## free-standing (111) slab of monoclinic (P21/c) HfO<sub>2</sub> with 6 cation layers, bare, La_Hf and H_i co-doping, 1 and 1 per 49 Å² cell, dopants in the first cation layer at the surface
one-shot HSE06 on r2SCAN+rVV10 orbitals and geometries results
remark: not checked against measurements
doping reaction energy (reactants: H<sub>2</sub>O and hexagonal La<sub>2</sub>O<sub>3</sub>, by-product: monoclinic HfO<sub>2</sub>): -1.861 eV per La

## unsupported (111) thin film of fluorite-structured CeO<sub>2</sub> (Fm-3m) with 6 cation layers, 1×2 cell, bare, 2 La on Ce sites and 1 O vacancy per 102 Å² cell, dopants in the middle layers
LDA on r2SCAN+rVV10 geometries results
remark: not checked against measurements
solution energy (taking up hexagonal La2O3 and giving off fluorite CeO2): 0.232 eV per La
size of the change in the vacuum-level discontinuity caused by doping: 0.11 eV

## free-standing ZrO<sub>2</sub> slab (parent phase: polar orthorhombic Pca21, orientation: (100), cation layers: 6), polar axis along c, 1×2 cell, no passivation, 1 Zr replaced by La and 1 O replaced by F per 51 Å² cell, dopants in the first cation layer
r2SCAN+rVV10 results
remark: not checked against measurements; the doped film is only metastable
E<sub>sol</sub>(La), hexagonal La<sub>2</sub>O<sub>3</sub> and HF consumed, monoclinic ZrO<sub>2</sub> and H<sub>2</sub>O released: -2.431 eV per La
doping-induced change in the vacuum level difference (dopant-side surface minus opposite surface): -0.79 eV

## isolated TiO<sub>2</sub>(101) slab of 6 cation layers cleaved from bulk anatase (I41/amd), 2×1 cell, bare, 1 La_Ti + 1 H_i per 39 Å² cell, dopants in the middle layers
one-shot HSE06 on r2SCAN+rVV10 orbitals and geometries results
remark: not checked against measurements
solution energy (taking up hexagonal La2O3 and H2O and giving off rutile TiO2): 1.425 eV per La